Calculated properties

When CdPbSi (space group P63/mmc) is calculated with DFT-r2SCAN (remark: doubtful), the DOS within ~0.2 eV of E$_{F}$ is 0.441 states/eV per atom.

We ran DFT-PBE on HfMoTe$_{4}$ (space group P$\bar{6}$m2) and found that its DOS within ~0.2 eV of E$_{F}$ is 0.297 states/eV per atom.

We ran DFT (LDA) on In$_{2}$NP (space group P$\bar{3}$m1) and found that its DOS within ~0.2 eV of E$_{F}$ is 0.384 states/eV per atom and its average v$_{F}$ is 7.186 10⁵ m/s.

We ran PBE+D3(BJ) on TiVI$_{6}$ (space group P$\bar{3}$1m) (-0.5% strain applied along the [0001] axis) and found that its DOS within ~0.2 eV of E$_{F}$ is 0.561 states/eV per atom, its spin polarisation in the vicinity of the Fermi level is 56.34 %, its largest single-site spin moment (m$_{max}$) is 2.128 μB, its total energy per atom referenced to zero strain is 0.187 meV atom⁻¹ and its tension-positive uniaxial stress is -0.252 GPa.